Computed values

When orthorhombic MnFeCo2Ni4 (Pmm2, orthorhombic) (-1% axial strain in the [100] direction) is calculated with MACE-MPA-0 (machine-learned potential), the atomic volume is 11 Å3/atom.

When a 2D slab of C (uniaxial strain of +0.75% in the sheet plane, transverse to the shortest primitive vector) is calculated with SCC-DFTB+LJ (tight binding), the calculated Eg is 0.0 eV.

We ran mBJ on tetragonal Bi2ScAlO6 (P4/mmm, tetragonal) (remark: doubtful) and found that its directionally averaged hole effective mass (harmonic mean) is 1.512 mₑ.

We ran vdW-DF-cx on tetragonal AuZn2 (I4/mmm, tetragonal) (+1.5% axial strain in the [110] direction) and found that its minimum optical phonon frequency ω_min at the Γ point (imaginary modes negative) is 107.3 cm⁻¹.